When Ni substituting for Rh in a sheet of RhAlCl6 (1 in 4) is calculated with r²SCAN, the total spin magnetic moment of the cell is 1 μ_B and the maximum spin magnetic moment on a single atom is 1.299 μ_B. When the H$_{i}^{0}$ defect in LiLa$_{2}$SbO$_{6}$ in P2$_{1}$/c, No. 14 (cell size N$_{atoms}$ = 40) is calculated with r²SCAN, the total spin magnetic moment of the cell is 1 μ_B and the maximum spin magnetic moment on a single atom is 0.166 μ_B. We ran PBEsol on the V$_{Co}^{0}$ defect in Ti$_{2}$WCo in P4/mmm, No. 123 (cell size N$_{atoms}$ = 32) (remark: doubtful) and found that its total spin magnetic moment of the cell is 0.000 μ_B. We ran r2SCAN+rVV10 on the Ga$_{Ge}$ defect in SrAl$_{2}$Ge$_{2}$O$_{8}$ in P$\bar{3}$, No. 147 (dopant: Ga, 25%) and found that its total spin magnetic moment of the cell is 1 μ_B and its maximum spin magnetic moment on a single atom is 0.370 μ_B. We ran r2SCAN+rVV10 on the Li$_{i}^{0}$ defect in CaInGaF$_{6}$ in P312, No. 149 (cell size N$_{atoms}$ = 27) and found that its total spin magnetic moment of the cell is 1 μ_B and its maximum spin magnetic moment on a single atom is 0.126 μ_B. When substitutional rubidium on the potassium site in orthorhombic K2CoS2 in Ibam (substituted fraction x = 1/12) is calculated with r²SCAN (remark: not the ground state), the total spin magnetic moment of the cell is 18 μ_B and the maximum spin magnetic moment on a single atom is 2.426 μ_B. When Si substituting for Al in AgAlSe2 in P42/m (1 in 8) is calculated with BLYP, the total spin magnetic moment of the cell is 0.996 μ_B and the maximum spin magnetic moment on a single atom is 0.170 μ_B. When the Sb$_{Pt}$ defect in Sr$_{3}$CuPtO$_{6}$ in C2/c, No. 15 (sublattice concentration 1/4) is calculated with r²SCAN (remark: not the ground state), the total spin magnetic moment of the cell is 3 μ_B and the maximum spin magnetic moment on a single atom is 0.578 μ_B. We ran PBEsol on the Hf$_{Ta}$ defect in KTaO$_{3}$ in C2/m, No. 12 (sublattice concentration 1/6) and found that its total spin magnetic moment of the cell is 1 μ_B and its maximum spin magnetic moment on a single atom is 0.427 μ_B. We ran LDA on the V$_{Zn}^{0}$ defect in RbLiZnSe$_{2}$ in I$\bar{4}$m2, No. 119 (cell size N$_{atoms}$ = 25) (remark: doubtful: the moment doesn't fit the electron count, so bands are partly filled on this k-mesh) and found that its total spin magnetic moment of the cell is 1.178 μ_B and its maximum spin magnetic moment on a single atom is 0.065 μ_B. When a neutral W vacancy in BaSrCoWO6 in F-43m (40-atom cell) is calculated with HSE06 (remark: not the ground state), the total spin magnetic moment of the cell is 12 μ_B and the maximum spin magnetic moment on a single atom is 2.737 μ_B. We ran r²SCAN on the Fe(Ge) defect in stannite CZGS in I-42m, no. 121 (1 out of 4) and found that its total spin magnetic moment of the cell is 4 μ_B and its maximum spin magnetic moment on a single atom is 3.546 μ_B. We ran r²SCAN on Mn substituting for Co in TlCoB2O6 in R-3 (1 in 4) (remark: doubtful: the cells may be in different spin or electronic states, so their differences needn't come from the stated change) and found that its total spin magnetic moment of the cell is 14 μ_B and its maximum spin magnetic moment on a single atom is 2.975 μ_B. We ran HLE17 on Au substituting for Si in chalcopyrite MgSiAs2 in I-42d (10% Au) (remark: doubtful) and found that its total spin magnetic moment of the cell is 2.996 μ_B and its maximum spin magnetic moment on a single atom is 0.311 μ_B. When the Gd$_{V}$ defect in scheelite LuVO$_{4}$ (sublattice concentration 1/4) is calculated with PBEsol, the total spin magnetic moment of the cell is 5 μ_B and the maximum spin magnetic moment on a single atom is 6.604 μ_B. When the Cu$_{Zn}$ defect (site 1 of 3) in Cd$_{2}$HgZn$_{3}$S$_{6}$ in P3m1, No. 156 (sublattice concentration 1/12) is calculated with DD-RSH-CAM (remark: doubtful), the total spin magnetic moment of the cell is 0.000 μ_B and the maximum spin magnetic moment on a single atom is 0.075 μ_B. When the Lu$_{Hf}$ defect in HfS$_{3}$ in P2$_{1}$/m, No. 11 (sublattice concentration 1/8) is calculated with LDA (remark: doubtful), the total spin magnetic moment of the cell is 0.001 μ_B and the maximum spin magnetic moment on a single atom is 0.000 μ_B. We ran WC on the V$_{As}^{0}$ defect in Al$_{2}$PAs in P$\bar{4}$m2, No. 115 (cell size N$_{atoms}$ = 32) and found that its total spin magnetic moment of the cell is 0.926 μ_B and its maximum spin magnetic moment on a single atom is 0.130 μ_B. When the P$_{i}^{0}$ defect in Ga$_{3}$BP$_{4}$ in Amm2, No. 38 (cell size N$_{atoms}$ = 32) is calculated with r²SCAN, the total spin magnetic moment of the cell is 0.936 μ_B and the maximum spin magnetic moment on a single atom is 0.139 μ_B. When the Ge$_{Te}$ defect in zinc-blende ZnTe (sublattice concentration 1/16) is calculated with PBEsol+D3(BJ) (remark: doubtful: the moment doesn't fit the electron count, so bands are partly filled on this k-mesh), the total spin magnetic moment of the cell is 0.889 μ_B and the maximum spin magnetic moment on a single atom is 0.085 μ_B. We ran PBEsol on the Li$_{i}^{0}$ defect in La$_{2}$ScFeO$_{6}$ in P$\bar{1}$, No. 2 (cell size N$_{atoms}$ = 30) (remark: not the ground state) and found that its total spin magnetic moment of the cell is 14 μ_B and its maximum spin magnetic moment on a single atom is 3.798 μ_B. We ran r²SCAN on Br substituting for Se in NaAlSe2 in I-42d (1 in 16) and found that its total spin magnetic moment of the cell is 1 μ_B and its maximum spin magnetic moment on a single atom is 0.152 μ_B. We ran PBEsol on the Sn$_{Ni}$ defect in KNa$_{2}$NiO$_{2}$ in I4/mmm, No. 139 (sublattice concentration 1/5) (remark: doubtful: two programs disagree under PBEsol) and found that its total spin magnetic moment of the cell is 4.963 μ_B. When the Mg$_{Si}$ defect in CuSiO$_{3}$ in Pmma, No. 51 (sublattice concentration 1/8) is calculated with r²SCAN (remark: not the ground state), the total spin magnetic moment of the cell is 6 μ_B and the maximum spin magnetic moment on a single atom is 0.702 μ_B.